Formula & Symmetry & Theory & Result \\
\hline
YbMnF7 & P2_1 & r²SCAN+U & mean Bader charge (Yb) 2.41 e; mean Bader charge (Mn) 2.31 e; mean Bader charge (F) -0.67 e \\
YTi4Ru5 & P4/mmm & DFT-r2SCAN & mean Bader charge (Y) 1.44 e; mean Bader charge (Ti) 1.45 e; mean Bader charge (Ru) -1.45 e \\
tetragonal perovskite KMnF3 & I4/mcm & r²SCAN+U & mean Bader charge (K) 0.90 e; mean Bader charge (Mn) 1.64 e; mean Bader charge (F) -0.85 e \\
SrAgPuS3 & Cmcm & DFT-r2SCAN & mean Bader charge (Ag) 0.22 e; mean Bader charge (Sr) 1.57 e; mean Bader charge (Pu) 1.80 e; mean Bader charge (S) -1.20 e \\
Ir2TiGe & I4/mmm & DFT-r2SCAN & mean Bader charge (Ir) -0.94 e; mean Bader charge (Ti) 1.56 e; mean Bader charge (Ge) 0.33 e \\
Y2NiGa & P4/mmm & DFT-r2SCAN & mean Bader charge (Y) 1.50 e; mean Bader charge (Ni) -1.59 e; mean Bader charge (Ga) -1.40 e \\
Mg5Rh2Ag & Pbam & DFT-r2SCAN & mean Bader charge (Mg) 1.51 e; mean Bader charge (Rh) -2.82 e; mean Bader charge (Ag) -1.91 e \\
Ag3InHfTe4 & P-43m & r²SCAN+rVV10 & mean Bader charge (Ag) 0.12 e; mean Bader charge (In) 0.59 e; mean Bader charge (Hf) 1.67 e; mean Bader charge (Te) -0.65 e \\
BaSn2P2 & R-3m & r²SCAN+rVV10 & mean Bader charge (Ba) 1.29 e; mean Bader charge (Sn) 0.60 e; mean Bader charge (P) -1.25 e \\
C6H2Cl4 & P2_1/c & r²SCAN+rVV10 & mean Bader charge (C) 0.09 e; mean Bader charge (H) 0.13 e; mean Bader charge (Cl) -0.20 e \\
BaB2Te2S6 & P-1 & r²SCAN+rVV10 & mean Bader charge (Ba) 1.55 e; mean Bader charge (B) 1.77 e; mean Bader charge (Te) 0.57 e; mean Bader charge (S) -1.04 e \\
RaMn(PO4)F2 & P2_1/c & r²SCAN+U & mean Bader charge (Ra) 1.76 e; mean Bader charge (Mn) 1.99 e; mean Bader charge (P) 3.87 e; mean Bader charge (O) -1.51 e; mean Bader charge (F) -0.79 e \\
NaCSO3Cl3·H2O & P2_1/c & r²SCAN+rVV10 & mean Bader charge (Na) 0.90 e; mean Bader charge (H) 0.62 e; mean Bader charge (C) 0.29 e; mean Bader charge (S) 3.49 e; mean Bader charge (Cl) -0.15 e; mean Bader charge (O) -1.37 e \\
BaSr2CoO5 & I4/mcm & r²SCAN+U & mean Bader charge (Ba) 1.57 e; mean Bader charge (Sr) 1.59 e; mean Bader charge (Co) 1.64 e; mean Bader charge (O) -1.28 e \\
Sc6Ni5Pd & Cmmm & DFT-r2SCAN & mean Bader charge (Sc) 1.50 e; mean Bader charge (Ni) -1.47 e; mean Bader charge (Pd) -1.68 e \\
Sr2Ni5Cu12 & R-3m & DFT-r2SCAN & mean Bader charge (Sr) 1.34 e; mean Bader charge (Ni) -0.16 e; mean Bader charge (Cu) -0.16 e \\
RaN & C2/m & r²SCAN+rVV10 & mean Bader charge (Ra) 1.27 e; mean Bader charge (N) -1.27 e \\
Mn3TiO8 & P6_3mc & r²SCAN+U & mean Bader charge (Mn) 2.00 e; mean Bader charge (Ti) 2.40 e; mean Bader charge (O) -1.05 e \\
BaSrAg2O4 & I4/mmm & DFT-r2SCAN & mean Bader charge (Ag) 0.80 e; mean Bader charge (Ba) 1.54 e; mean Bader charge (Sr) 1.62 e; mean Bader charge (O) -1.19 e \\
BaLa2CrO5 & Immm & r²SCAN+U & mean Bader charge (Ba) 1.56 e; mean Bader charge (La) 2.03 e; mean Bader charge (Cr) 1.44 e; mean Bader charge (O) -1.41 e \\
NaLaGa4 & P-6m2 & DFT-r2SCAN & mean Bader charge (Na) 0.80 e; mean Bader charge (La) 1.35 e; mean Bader charge (Ga) -0.54 e \\
AgC4NH3I & P-1 & r²SCAN+rVV10 & mean Bader charge (Ag) 0.39 e; mean Bader charge (C) 0.26 e; mean Bader charge (N) -1.30 e; mean Bader charge (H) 0.09 e; mean Bader charge (I) -0.42 e \\
Sr2IrInC & P4/mmm & DFT-r2SCAN & mean Bader charge (Sr) 1.35 e; mean Bader charge (Ir) -0.72 e; mean Bader charge (In) -0.81 e; mean Bader charge (C) -1.17 e \\
Sc3Mg2In3 & Immm & DFT-r2SCAN & mean Bader charge (Sc) 1.17 e; mean Bader charge (Mg) 1.22 e; mean Bader charge (In) -1.98 e \\